{"formula": "(010) In2GeTe3 surface", "sg": "No. 44", "xc": "DFT-r2SCAN", "work function [eV]": 4.08}
{"formula": "MgCd2ZnSb4", "sg": "No. 7", "case": "temperature: 600, bands: hse06, carriers: electrons, doping: 19", "xc": "strained cells' levels (r2SCAN, without spin-orbit coupling)", "electrons' deformation potential [eV]": 1.2}
{"formula": "Ti3O", "sg": "No. 167", "xc": "DFT-r2SCAN", "spin polarisation of the current, negative for the minority spin [%]": 0.00, "lowest plasma frequency of any direction [eV]": 1.72, "highest plasma frequency of any direction [eV]": 2.48, "resistivity times mean free path [10⁻¹⁶ Ω m²]": 28.6, "resistivity times mean free path, along the best axis [10⁻¹⁶ Ω m²]": 17.6, "resistivity times mean free path, along the worst axis [10⁻¹⁶ Ω m²]": 41.6}
{"formula": "CsAgSiTe3", "sg": "No. 12", "xc": "r2SCAN+rVV10", "shear modulus [GPa]": 5, "Young's modulus [GPa]": 13}